revPBE gives NbZrV₂Si₄ (space group Pmm2, no. 25) (P = 12 GPa) a density of states within about 0.2 eV of the Fermi level of 0.668 states/eV per atom.

GW (G₀W₀@PBEsol) predicts that 2H-AgAlO₂ (under biaxial strain of +3% in the (0001) plane) has a calculated band gap of 2.83 eV. Measurements on unstrained AgAlO2 (β, cristobalite type) find a band gap of 2.95 eV.

r²SCAN predicts that Sr₂CaF₆ (space group Immm, no. 71) has a calculated band gap of 7.74 eV.

HSE03 predicts that ScYN2 (space group P3m1) (at 3 GPa) has a calculated smallest direct gap of 2.793 eV.